{"compound": "Ho2(SO4)3", "space_group": "Pbcn", "method": "r2SCAN", "remark": "4f moments left out", "magnetization M [μB/atom]": 0.00}
{"compound": "Pd5Ag2Si3", "space_group": "Pmc21", "method": "r2SCAN", "magnetization M [μB/atom]": 0.00}
{"compound": "MgAlPO", "space_group": "Cmc21", "method": "r2SCAN+rVV10", "magnetization M [μB/atom]": 0.00}
{"compound": "Tl6Ba6Hf4IrTa7O36", "space_group": "P-3m1", "method": "r2SCAN", "magnetization M [μB/atom]": 0.00}
{"compound": "Mg2BeO3", "space_group": "Pmn21", "method": "r2SCAN", "magnetization M [μB/atom]": 0.00}
{"compound": "ordered Mg0.25Hg0.75Pt", "space_group": "I4/mmm", "method": "r2SCAN", "magnetization M [μB/atom]": 0.00}
{"compound": "Cs2TlNiICl5", "space_group": "I4/mmm", "method": "r2SCAN+rVV10", "magnetization M [μB/atom]": 0.00}
{"compound": "Mn3FeGe3", "space_group": "C2/m", "method": "r2SCAN", "magnetization M [μB/atom]": 1.70}
{"compound": "NaSrHgCdGeBi", "space_group": "P2_1/m", "method": "r2SCAN", "magnetization M [μB/atom]": 0.00}
{"compound": "CoFeO(PO4)", "space_group": "Pnma", "method": "r2SCAN+U", "magnetization M [μB/atom]": 0.00}
{"compound": "CuPtS2", "space_group": "P2/m", "method": "r2SCAN+rVV10", "magnetization M [μB/atom]": 0.00}
{"compound": "LiMn2O3", "space_group": "C2/m", "method": "r2SCAN+U", "magnetization M [μB/atom]": 0.00}
{"compound": "Ti2CoNi3ZnGa", "space_group": "R3m", "method": "r2SCAN", "magnetization M [μB/atom]": 0.00}
{"compound": "Al(OH)F2", "space_group": "I4_1/amd", "method": "HSE06", "magnetization M [μB/atom]": 0.00}
{"compound": "Co6RhPt", "space_group": "P4/mmm", "method": "r2SCAN", "magnetization M [μB/atom]": 1.66}
{"compound": "Mn6Cu2Ga", "space_group": "I4/mmm", "method": "r2SCAN", "magnetization M [μB/atom]": 0.00}